Simulation summary

Calculations on Na₂Ag₂GeSn [No. 187] with HSE06 yield a density of states within about 0.2 eV of the Fermi level of 0.279 states/eV per atom.
Calculations on CoNi₂Li [No. 123] with LDA yield a density of states within about 0.2 eV of the Fermi level of 0.834 states/eV per atom, a mean Fermi velocity of 3.049 10⁵ m/s, a spin polarisation near the Fermi level of -48.79 % and a largest spin moment on one atom of 1.527 μB.
Calculations on CoPdSn₆ [No. 148] with rev-vdW-DF2 yield a density of states within about 0.2 eV of the Fermi level of 0.617 states/eV per atom.
Calculations on Nb₃WO₆ [No. 146] with PBEsol yield a density of states within about 0.2 eV of the Fermi level of 0.649 states/eV per atom.
With WC, we obtain for Co₂Al₃ [No. 164] ((112̄0) plane strained biaxially by +2%, remaining dimensions unchanged) a density of states within about 0.2 eV of the Fermi level of 0.819 states/eV per atom.
Calculations on CoPtFe6 [P-6m2] with r2SCAN (remark: not the ground state) yield a density of states within about 0.2 eV of the Fermi level of 0.611 states/eV per atom, a spin polarisation near the Fermi level of -56.10 % and a largest spin moment on one atom of 3.013 μB.
With r2SCAN, we obtain for SrIrGe₃ [No. 107] (+1.5% strain along [110], no Poisson relaxation) a density of states within about 0.2 eV of the Fermi level of 0.326 states/eV per atom, an energy relative to the unstrained cell of 1.833 meV/atom and a uniaxial stress, positive in tension of 2.093 GPa.
Calculations on VPtAl [No. 194] with PBEsol yield a density of states within about 0.2 eV of the Fermi level of 1.070 states/eV per atom, a spin polarisation near the Fermi level of 6.88 % and a largest spin moment on one atom of 0.134 μB.
Calculations on Fe₃Ir [No. 194] with vdW-DF-cx yield a density of states within about 0.2 eV of the Fermi level of 1.200 states/eV per atom.
With mBEEF, we obtain for InB₄P₄Sb [No. 44] a density of states within about 0.2 eV of the Fermi level of 0.047 states/eV per atom.
With TASK, we obtain for Lu₃ScGe₄ [No. 8] (+2% isotropic strain within the (010) plane) (remark: doubtful: the average over energy may be far from the value at the Fermi level itself, and can even change the other way) a density of states within about 0.2 eV of the Fermi level of 0.367 states/eV per atom.
With LDA, we obtain for Ti₂HfS₄Se₂ [No. 8] (pressure: 8 GPa) a density of states within about 0.2 eV of the Fermi level of 0.226 states/eV per atom.